Compound  System  Method  Remark  Result
isolated Na⁰–Xe⁰ atom pair  lowest-lying state found, central collision (b = 0), energy in the centre-of-mass frame  scalar-relativistic CCSD(T)  not checked against measurements; the basis may hold a barely bound electron too tightly  distance of closest approach at 3000 eV 0.3501 Å
one Sr adatom on unsupported graphene with a hexagonal hexavacancy, one whole carbon ring taken out  -  rev-vdW-DF2 on r²SCAN+rVV10 geometries  the same calculation in r2SCAN+rVV10 missed its lab check  maximum binding energy over all sites, relative to the free atom (positive = bound) 6.78 eV; energy at the global minimum site vs. adatom on the pristine sheet -5.85 eV
polar orthorhombic (Pca21) Hf0.5Zr0.5O2 with Ti on 6.25% of the cation sites  stress-free, Hf15Zr15Ti2O64 SQS supercell, one configuration  HSE06  not checked against measurements  average ion-clamped dielectric constant ε∞ 4.63
CH3C(CH2)CH3* → CH3C(CH2)CH2* + H* on Ru(10-15)  -  harmonic transition-state theory on rev-vdW-DF2  this method missed its lab check on barriers  log10 of the forward rate constant in s⁻¹ at 200 °C 12.2; log10 of the forward rate constant in s⁻¹ at 300 °C 12.3; log10 of the forward rate constant in s⁻¹ at 400 °C 12.4; log10 kb (s⁻¹ per site, unit coverages) at 300 °C 6.2; log10 of the reactive sticking coefficient at 300 °C 0.0
Be-doped GaAs (F-43m, 6.25% of Ga sites substituted, 1.4×10²¹ cm⁻³)  periodic dopants in the neutral charge state, lattice vectors of the r2SCAN-relaxed undoped host, spin-orbit effects omitted  TASK on r²SCAN geometries  not checked against measurements  Fermi energy below the valence band edge for jellium doping of the pure host to the same hole density 0.362 eV
otherwise clean Si0.5Ge0.5(001)-(2×1) coherently strained to Si (−2.0% strain)  reaction CH2* → CH* + H* (decomposition of an adsorbed fragment; the group's H moves to a surface Si atom that is two bonds from its site) bridging the two atoms of one dimer (Si and Si), 2.36 nm² slab cell  transition-state theory on rev-vdW-DF2//r²SCAN+rVV10  r2SCAN+rVV10 missed its lab check on barriers; one random arrangement of the alloy  log10 of the rate constant in s⁻¹ at 400 °C -1.2; log10 of the rate constant in s⁻¹ at 600 °C 2.1; log10 of the rate constant in s⁻¹ at 800 °C 4.2; log10 of the rate constant in s⁻¹ at 1000 °C 5.7
abstraction reaction MoO2Cl2 + CH3 → MoO2Cl + CH3Cl in the gas phase  -  ωB97X-D3(BJ)  -  length of the reacting Mo–Cl bond in the first reactant 2.24 Å; Mayer bond order of the reacting Mo-Cl bond in the first reactant 1.00; Hirshfeld charge of Mo in the first reactant 0.89 e
CO2 adsorbed on Mo/N-terminated β-Mo2N(001)  -  rev-vdW-DF2  this method missed its lab check  E_ads (negative if bound) -1.93 eV; formation energy (gas-phase references: H2O, CH4, H2) 0.06 eV